Calculated properties

Calculations on the gas-phase reaction [ZnHMe]2 → 2 ZnHMe with a collision-limit estimate on ωB97M(2)//PBE0-D3(BJ) (remark: not checked against measurements) yield a log10 k∞ (s⁻¹), upper bound, 200 °C of 11.6, a log10 k∞ (s⁻¹), upper bound, 300 °C of 12.5 and a log10 k∞ (s⁻¹), upper bound, 400 °C of 13.1.
With PBEsol at r2SCAN's lattice, we obtain for a Si–Zn defect pair (Si_In–Zn_Ga) in CuAu-I ordered InGaAs2 (In and Ga in alternate (001) planes (the real alloy is mostly random), charge 0, C1 symmetry) an average distance between the defect Si and its 4 neighbouring As atoms in a supercell of 64 lattice sites sampled at a single k-point of 2.424 Å.
Calculations on a Sc–Si defect pair (Sc_Hf–Si_Hf) in monoclinic hafnium oxide (charge -2, C1 symmetry, local vibrational mode: the highest of 2, mainly a stretch of O-Si) with r2SCAN (remark: its lab check passed, but had no case like this) yield an isotopic shift Δν in the harmonic approximation (³⁰Si relative to ²⁸Si at the Si atom of the defect) of -4.8 cm⁻¹ and a ¹⁶O → ¹⁸O isotope shift of the harmonic frequency for an O atom 1.65 Å from the defect Si atom of -35.6 cm⁻¹.
With r2SCAN with HSE06 band edges, we obtain for a Li dopant on a Sr site in Aurivillius-phase strontium bismuth tantalate [Cmc21] (remark: this method missed its lab check) a highest stable charge q of 1 e and a lowest stable defect charge state of -1 e.
Calculations on gas-phase ligand exchange between NbH2Cl3 and AlH3 to form NbH3Cl2 and AlH2Cl with collision theory for hard spheres 5 Å across (remark: not checked against measurements; no saddle was found, and the real rate may be far lower) yield a log10 of the upper-bound bimolecular rate constant in cm³/(molecule·s) at 100 °C (high-pressure limit) of -9.4, a log10 of the upper-bound bimolecular rate constant in cm³/(molecule·s) at 200 °C (high-pressure limit) of -9.3, a log10 of the upper-bound bimolecular rate constant in cm³/(molecule·s) at 300 °C (high-pressure limit) of -9.3 and a log10 of the upper-bound bimolecular rate constant in cm³/(molecule·s) at 400 °C (high-pressure limit) of -9.2.
With HSE06-D3(BJ)//r2SCAN+rVV10 with a ωB97M-V cluster correction, we obtain for the etch step (*NH)2(*O)SiF + HF(g) + NH3(g) → (*NH)2SiF2 + *OH + NH3(g) (HF breaking the Si-O back bond, with NH3 as the proton's relay; NH in place of two of the site's O neighbours) on α-cristobalite SiO2(101) slab terminated by 4.9 single Si–OH groups per nm² of surface (1.63 nm² cell) (remark: r2SCAN+rVV10 missed its lab check on barriers; a better way to the gas may need less; a higher saddle may lie on the way; a proton is already shared or passed in the adsorbed state; the products lie above the transition state; the saddle covers only a later part of the step) an overall activation energy (maximum energy rise from any state to any later state, desorption included) of 1.74 eV.
Calculations on a Ca–H defect pair (Ca_Al–H_i) in 2H-aluminum nitride (charge +1, spin 1/2, about C1 symmetry, nucleus: H with 1 N at 1.03 Å, part of the defect, 4.69 Å from the atom with the most spin) with DD-PBE0 on HSE06 geometries yield a ¹H isotropic hyperfine coupling constant of 0.69 MHz, a ¹H dipolar hyperfine coupling T (A∥ = a_iso + 2T) of 0.92 MHz and a net unpaired spin inside the atomic Voronoi polyhedron of 0.000 electrons.
Calculations on dissociative ionization of gaseous Cr(CO)5(PH3) to Cr(CO)5⁺ + PH3 + 2e⁻ by electron impact with PBE0-D3(BJ)//ωB97X-D3(BJ) (remark: not checked against measurements; the double hybrid and the other functionals disagree; a ground state's spin is unsure) yield a thermodynamic threshold energy at 0 K of 9.56 eV.
With optB88-vdW//rev-vdW-DF2, we obtain for CH2OH adsorbed on the Mo(321) surface at an ethylbenzene precoverage of 1.2 nm⁻² (1.67 nm² cell, PhEt: ethylbenzene) (remark: the same calculation in rev-vdW-DF2 missed its lab check on clean surfaces; the clean surface's cell may differ in width) a shift in adsorption energy vs. the clean surface (positive if weaker) of 0.06 eV.
With PBEsol, we obtain for the band of the antisymmetric N-C stretch of CH3 bonded to N (one mode per cell) at the reacting site after the step N-Hf(NH2)(NMe2)2* + NH3 → N-Hf(NH2)2(NMe2)* + HNMe2 (earlier: Hf(NMe2)4 binds at N-H and loses NMe2 as HNMe2, then NH3 replaces the grafted group's NMe2 with NH2, releasing HNMe2) on β-Si3N4(0001) (NH2: 6.0 nm⁻², NH: 6.0 nm⁻²) (1.5 nm² cell) (remark: not checked against measurements; another conformer than in r2SCAN+rVV10; the product may have lower forms) an IR band intensity per simulation cell (electric field along the surface normal) of 0.1 km/mol.
With r2SCAN+rVV10, we obtain for Re2/Ti(0001) (lowest form found, unreacted with the surface) (remark: this method missed its lab check; the slab's magnetism may be an artefact) a per-atom dissociation energy of the supported cluster into isolated adatoms of 0.22 eV, a dissociation energy for loss of one atom as an isolated adatom of 0.43 eV, an E_form per atom (vs. bulk metal) of 1.53 eV and a cluster binding energy per atom with respect to atoms in vacuum (> 0 if bound) of 6.43 eV.
Calculations on a regular C-C bond near the SiO2/4H-SiC interface (polar faces, model 4) (1.1 Å into the 4H-SiC from interface 1, the Si face, (0001), of 4H-SiC against SiO2, total charge +1, reaction: among the atoms of C-H-C, a step that breaks C-H and forms C-C and O-H) with HSE06 + transition-state theory with a kT/h prefactor (remark: one path at one site in one model; a more direct path may be much lower; the products have a lower arrangement; not checked against measurements) yield a log10 of the ZPE-corrected reverse rate constant in s⁻¹ at 125 °C of 0.6 and a log10 of the ZPE-corrected reverse rate constant in s⁻¹ at 400 °C of 5.8.
Calculations on gaseous CO (name: carbon monoxide) with G0W0@ωB97X-D3(BJ)//ωB97X-D3(BJ) (remark: not checked against measurements) yield an electron binding energy of occupied level 4, numbered downward from the highest with degenerate levels taken together of 35.7 eV.
Calculations on a Zn–H defect pair (Zn_Al–H_i) in sapphire (alumina) (charge +2, spin 1, about C1 symmetry, nucleus: O with 3 Al at 1.91 to 2.00 Å, with the most spin) with HSE06 yield a ¹⁷O A-tensor eigenvalue of smallest magnitude of 31.6 MHz, an intermediate-magnitude principal value of the ¹⁷O hyperfine tensor of 34.9 MHz, a ¹⁷O HFC principal value Aii (greatest in magnitude) of -149 MHz and a core correction A1c to the ¹⁷O Fermi-contact hyperfine coupling of 52.3 MHz.
With r2SCAN+rVV10, we obtain for an unsupported 6-cation-layer (100) slab cleaved from ferroelectric o-Hf0.5Zr0.5O2 (Pca21) (polar axis c, Hf and Zr in alternate planes, 1×2 cell, bare, doped with 1 Ca for Hf and 1 O vacancy per 51 Å² cell, dopants in the middle layers) (remark: not checked against measurements; the doped film is only metastable; includes a rearrangement of a face) a Ca solution energy with rock-salt CaO as the Ca source and monoclinic HfO2 as the sink of 1.307 eV per Ca.
Calculations on F-precovered Rh(111) (11.9 F per nm²) with adsorbed CH3O (1.01 nm² cell) with RPBE//rev-vdW-DF2 (remark: the same calculation in rev-vdW-DF2 missed its lab check on clean surfaces) yield a formation energy taking CH4(g), H2O(g) and H2(g) as reference states of 2.04 eV and a shift in adsorption energy vs. the clean surface (positive if weaker) of 0.37 eV.
With r2SCAN, we obtain for an Au interstitial defect in MgZn7Se8 [F-43m] (an ordered alloy) (remark: the spin is unsure; a lower state may be missing) an unpaired-electron count n_unp at a net charge of +1 of 0.0, an unpaired-electron count n_unp at a net charge of 0 of 1, an unpaired-electron count n_unp at a net charge of -1 of 0.0 and an on-site magnetic moment of Au in the 0 charge state, integrated over the PAW sphere of 0.17 μ_B.
Calculations on an O atom (bonded to 4 In; 3.87 Å from the defect) at an O vacancy (charge +2; the missing O was bonded to 2 In, 1 Ga and 1 Zn; nearest metals In at 2.0 Å, Zn at 2.0 Å, In at 2.4 Å, Ga at 2.6 Å and Ga at 3.6 Å) in amorphous phase of In-Ga-Zn-O with 2:3:1 cation stoichiometry with r2SCAN (remark: not checked against measurements; a learned potential made the glass; without the cell's charged background, about 0.2 eV higher per unit of positive charge; with the core hole its sign may differ) yield an O 1s XPS binding energy shift (initial-state approximation) referenced to the mean of all O sites in the defect-free film of 0.02 eV and a defect-induced initial-state shift in the O 1s binding energy of the same atom of -0.20 eV.
With r2SCAN+rVV10, we obtain for the band of the skeletal bend at N bonded to two C and Ge (mixed with the skeletal bend at Ge bonded to three Ge and N; one mode per cell) at the reacting site after the step Hf(NEtMe)4 → Hf(NEtMe)3* + NEtMe* on bare Ge(100), with buckled dimers (p(2×2)) (1.3 nm² cell) (remark: not checked against measurements; the product may have lower forms) an IR band intensity per simulation cell (electric field along the surface normal) of 0.3 km/mol.
Calculations on the second saddle point on the path by which F⁻ cleaves the Sc–N bond of the ScN model compound Sc(OH)F(H2O)-NHSc(OH)2(H2O) in water (3 further explicit waters, etchant at 1 mol/L, a path on which the metal first binds the new group; at this point: Sc-N breaks and H transfer) with ωB97M-V/SMD//B3LYP-D4 yield a WBI(Sc–N_leaving) of 0.14, an IAO charge on the central Sc atom of 1.40 e and a partial charge on the leaving nitrogen from intrinsic atomic orbital analysis of -1.01 e.
With harmonic transition-state theory on RPBE//rev-vdW-DF2, we obtain for the reaction Ni(CH2CHCH2)2* → Ni(CH2CHCH2)* + CH2CHCH2* on Ni-terminated δ-Ni2Si(100) (axes b < a < c) precovered with 2.9 CH2CHCH2 per nm² (1.05 nm² cell) (remark: the saddle has no imaginary mode on a rigid slab; may be too fast, as any rise to the separated fragments isn't counted) a log10 of the reactive sticking probability at 300 °C, assuming no blocking by the layer of -26.0.
With r2SCAN on r2SCAN+rVV10 geometries, we obtain for a surface Ti atom (bonded to 5 O, and to O of the adsorbate; 1.2 Å below the adsorbate-free surface's top heavy atom; one of 2 alike) beside reacted acetylacetone (enol) (split into C5H7O2 (on Ti) and H (on O)) on bare (110) surface of rutile TiO2 (coverage 0.87 per nm²) (remark: other products may be lower; less sure, as electrons probably drifted into a level that the hole pulls down) a Bader charge of Ti with the core hole (hole charge included) of 2.12 e.
Calculations on an O atom (bonded to 3 Al at 1.80 to 1.91 Å; 1.9 Å from the defect's centre; 5.2 Å into the amorphous Al2O3 from the interface) at an O vacancy with added 2 F (charge 0; 5.6 Å into the amorphous Al2O3 from the interface) in a stack of a-Al2O3 on a-InGaZnO4 with PBEsol ΔSCF on HSE06 geometries (remark: atoms' shifts narrowly missed their lab check; one small model of the interface) yield a ΔBE(O 1s) vs. the interior mean of defect-free amorphous Al2O3 of 0.59 eV, an O 1s ΔBE (initial-state part, ref. mean BE inside a-Al2O3 without the defect) of 0.58 eV and a total minus initial-state O 1s BE shift, both measured from the mean line inside the amorphous Al2O3 with the defect absent of 0.01 eV.
With HSE06-D3(BJ) on r2SCAN+rVV10 geometries, we obtain for one Ar atom on free-standing 1H-MoSe2 monolayer containing one O_Se substitution in the upper Se sublayer (remark: r2SCAN+rVV10 missed its lab check on the few such cases measured) an E_ads in the upper-side physisorption well (negative = bound) of -0.197 eV and an adsorption energy (in its physisorption well on the way out below, negative if bound) of -0.127 eV.
With r2SCAN molecular dynamics, we obtain for one impact of a neutral 50 eV Ar atom on (100) surface of silicon, initially bare with p(2×2) buckled dimers, after addition of 13.5 fluorine atoms per square nanometer (incident at 30° from the normal, on a line that passes 1.53 Å from F 1.0 Å above the top and 1.74 Å from F 0.9 Å above the top, slab at 0 K, depths below the host's highest atom, negative above it) (remark: one trajectory, not a mean) a slab KE at t = 453.1 fs of 10.00 eV, a slab KE at t = 493.2 fs of 9.34 eV and a slab KE at t = 698.8 fs of 6.74 eV.
With DD-PBE0 on HSE06 geometries, we obtain for a Cr dopant on a Ga site in cubic gallium phosphide (charge 0, spin 3/2, about C3v symmetry, nucleus: P with 3 Ga at 2.35 to 2.38 Å and 1 Cr at 2.36 Å, 2.36 Å from the atom with the most spin, mean of 3 alike) (remark: the isotropic part lacks core polarization) an isotropic ³¹P hyperfine coupling constant of -50.6 MHz and a b(³¹P) (A∥ = a + 2b) of -11.3 MHz.
Calculations on a Rh interstitial defect in 4H-silicon carbide (4H polytype, charge +2, spin 1/2, about Cs symmetry, nucleus: Si with 4 C at 1.87 to 1.90 Å, 4.02 Å from the atom with the most spin, mean of 2 alike) with r2SCAN on HSE06 geometries (remark: the isotropic part lacks core polarization) yield an A_iso(²⁹Si) of -13.2 MHz and an axial spin-dipolar term b of the ²⁹Si A-tensor (A∥ = a_iso + 2b) of -1.53 MHz.
With r2SCAN molecular dynamics, we obtain for a recoiling Ga atom in GaSb [F-43m] (bonded to 4 Sb, 144-atom cell at 0 K, kicked along [1 1 0.17], 28° from pointing at a bonded neighbour, on a line that passes 0.5 Å from the Ga atom 4.3 Å ahead) (remark: not checked against measurements; from the kinematics of one head-on collision with a free atom) a threshold Xe ion energy for any lasting displacement damage of 12.6 eV and an electron beam energy threshold for any lasting displacement damage of 284 keV.
With PBEsol ΔSCF on r2SCAN+rVV10 geometries, we obtain for a surface O atom (bonded to 3 Ti, and to In of the adsorbate; level with the adsorbate-free surface's top heavy atom; one of 2 alike) beside the adsorbed product of the step O-H* + InMe3 → O-InMe2* + CH4 on (111)-oriented TiN with O on every N site of the next growth layer and H attached to one of every three such O atoms (coverage 1.08 per nm²) (remark: its lab check passed, but had no case like this; an idealized termination; the product may have lower forms) an O 1s BE (vs. EF, one-point calibration to experiment) of 530.64 eV.
With r2SCAN+rVV10, we obtain for the band of the C-C stretch of CH bonded to two C and two Ru (mixed with the Ru-C stretch of C bonded to two C and four Ru; bend of CH bonded to two C and two Ru; the lower in wavenumber of 2 such; one mode per cell) at the reacting site after the step RuCp2 → C10H9Ru* + H* (RuCp2 dissociates at a C-H bond of a ring) on bare Ru(0001) (1.0 nm² cell) (remark: such values missed their lab check in r2SCAN+rVV10; the product may have lower forms) a harmonic normal-mode frequency of 940 cm⁻¹.
Calculations on the reaction MoH2Cp2* + H* → MoHCp2* + H2* on Si-terminated Mo5Si3(110) with harmonic transition-state theory on optB88-vdW//rev-vdW-DF2 (remark: the same calculation in rev-vdW-DF2 missed its lab check on barriers; a lower path, on which other bonds change too, may exist) yield a log10(kf/s⁻¹) at 200 °C, per site at unit coverages of -4.3, a log10(kf/s⁻¹) at 300 °C, per site at unit coverages of -1.2, a log10(kf/s⁻¹) at 400 °C, per site at unit coverages of 1.0 and a log10 of the site-normalized backward rate constant in s⁻¹ at unit coverages, 300 °C of -2.5.
With PBEsol ΔSCF on HSE06 geometries, we obtain for a Hf atom (bonded to 6 O at 2.06 to 2.42 Å; 2.1 Å from the defect's centre; 6.8 Å into the amorphous HfO2 from the interface) at an O vacancy (charge 0; 5.3 Å into the amorphous HfO2 from the interface) in a stack of HfO2/Si(001) (remark: atoms' shifts narrowly missed their lab check; one small model of the interface; the frozen core made Hf's shifts 21% too large in test molecules) a ΔBE(Hf 4f) vs. the interior mean of defect-free amorphous HfO2 of -0.49 eV, a Hf 4f ΔBE (initial-state part, ref. mean BE inside a-HfO2 without the defect) of -0.01 eV and a total minus initial-state Hf 4f BE shift, both measured from the mean line inside the amorphous HfO2 with the defect absent of -0.48 eV.